## CuAu-ordered Ga$_{0.5}$Al$_{0.5}$As (P-4m2), Ti replacing Ga (Ti$_{\mathrm{Ga}}$), an ordered alloy
DFT (r2SCAN) results
nearest-neighbour distance d$_{NN}$ of Ti (neighbour: As), charge +1: 2.48 Å
distance of the Ti atom from the lattice site, charge +1: 0.03 Å
nearest-neighbour distance d$_{NN}$ of Ti (neighbour: As), charge 0: 2.51 Å
distance of the Ti atom from the lattice site, charge 0: 0.01 Å
nearest-neighbour distance d$_{NN}$ of Ti (neighbour: As), charge -1: 2.54 Å
distance of the Ti atom from the lattice site, charge -1: 0.01 Å

## zinc-blende AlAs (F-43m), Ti on Al's site
DFT (r2SCAN) results
nearest-neighbour distance d$_{NN}$ of Ti (neighbour: As), charge +1: 2.48 Å
distance of the Ti atom from the lattice site, charge +1: 0.07 Å
nearest-neighbour distance d$_{NN}$ of Ti (neighbour: As), charge 0: 2.51 Å
distance of the Ti atom from the lattice site, charge 0: 0.07 Å
nearest-neighbour distance d$_{NN}$ of Ti (neighbour: As), charge -1: 2.53 Å
distance of the Ti atom from the lattice site, charge -1: 0.02 Å

## zinc-blende indium arsenide (F-43m), Ti replacing In (Ti$_{\mathrm{In}}$)
r²SCAN+rVV10 results
nearest-neighbour distance d$_{NN}$ of Ti (neighbour: As), charge +1: 2.49 Å
distance of the Ti atom from the lattice site, charge +1: 0.07 Å

## ordered In$_{0.75}$Al$_{0.25}$As (P-43m), Ti interstitial defect (Ti$_{\mathrm{i}}$), an ordered alloy
r²SCAN+rVV10 results
nearest-neighbour distance d$_{NN}$ of Ti (neighbour: As), charge +4: 2.49 Å
nearest-neighbour distance d$_{NN}$ of Ti (neighbour: As), charge +3: 2.54 Å
nearest-neighbour distance d$_{NN}$ of Ti (neighbour: As), charge +2: 2.56 Å
nearest-neighbour distance d$_{NN}$ of Ti (neighbour: Al), charge +1: 2.72 Å